glassy InGaZnO₄, O atom (bonded to 1 In and 3 Zn; 2.91 Å from the defect) at interstitial H (charge -1; as H on metal; nearest metals Zn at 1.6 Å, Ga at 1.9 Å, Zn at 2.7 Å, Zn at 3.0 Å and Zn at 3.6 Å) by HSE06 on r2SCAN geometries (remark: such values missed their lab check; a learned potential made the glass; usually not the lowest form at this charge) → C_Q (e²qQ/h) of ¹⁷O 3.43 MHz